1. clean (110) surface of tungsten, bis(tert-butylimido)bis(dimethylamido)molybdenum adsorbed on a full inhibitor layer of aniline (bound by aniline → C6H6N* + ½ H2; 2.7 per nm²), less one molecule per cell,, in-plane cell area 1.48 nm²: r²SCAN+rVV10 (remark: not checked against measurements) adsorption energy for molecular (undissociated) adsorption, negative if favorable -1.25 eV
2. TiN(111), with a full layer of O in the places of the next N, and H on one O in three, carrying the product of O-H* + Ru(tmm)(CO)3 → O-Ru(CO)3(tmm·H)*, H2 adsorbed, in-plane cell area 0.93 nm²: RPBE//r²SCAN+rVV10 (remark: not checked against measurements; the precursor's own reaction is doubtful; the reference surface relaxed to a lower form) adsorption energy for molecular (undissociated) adsorption, negative if favorable 0.03 eV
3. α-cristobalite SiO₂(101) surface with 4.9 Si-H groups per nm², bis(cyclopentadienyl)ruthenium adsorbed, in-plane cell area 1.63 nm²: r²SCAN+rVV10 (remark: not checked against measurements) adsorption energy for molecular (undissociated) adsorption, negative if favorable -0.48 eV
4. bare Ru(0001), bis(ethylcyclopentadienyl)ruthenium adsorbed on a full inhibitor layer of 1-octanethiol (bound by OctSH → C8H17S* + ½ H2; 5.7 per nm²), less one molecule per cell,, 1.57 nm² cell: optB88-vdW//r²SCAN+rVV10 (remark: not checked against measurements; the reference layer relaxed to a lower form) adsorption energy for molecular (undissociated) adsorption, negative if favorable -0.74 eV